Simulation summary

When Be$_4$NaP$_3$ (R-3m, #166) is calculated with PBEsol, the K$_0$ is 70 GPa.
We ran LDA on AlIn$_4$CuTe$_8$ (P-42m, #111) and found that its formation energy is -0.30 eV per atom.
We ran r2SCAN+D3(BJ) on CoAsO$_4$ (C2/m, #12) (+2.4% equibiaxial strain in (100)) and found that its strain energy per atom is 19.07 meV per atom and its average in-plane stress (tensile positive) is 11.96 GPa.
When ZnHg$_2$SeTe$_2$ (I-4m2, #119) is calculated with TASK, the hole effective mass (harmonic mean over directions) is 0.095 m₀.